| compound | case | theory | remark | ¹¹⁵In hyperfine tensor average (Axx + Ayy + Azz)/3 [MHz] | smallest-magnitude eigenvalue of the In-115 hyperfine matrix [MHz] | intermediate-magnitude principal value of the ¹¹⁵In hyperfine tensor [MHz] | ¹¹⁵In HFCC (largest-magnitude principal component) [MHz] |
|---|---|---|---|---|---|---|---|
| low-density amorphous structure of InGaZnO₄ at 4.75 grams per cubic centimetre | In atom (neighbours O at 2.10, 2.10, 2.11, 2.19 and 2.20 Å; nearest metal In at 3.15 Å; 2.34 Å from the defect) at an O vacancy (charge +1; the missing O was bonded to 1 In, 2 Ga and 1 Zn; nearest metals Ga at 1.9 Å, Ga at 2.1 Å, In at 2.3 Å, Zn at 2.5 Å and Ga at 2.9 Å) | LAK on r2SCAN geometries | not checked against measurements; a learned potential made the glass; the isotropic part lacks core polarization; this form is never the stable one in HSE06 | 142 | 138 | 139 | 151 |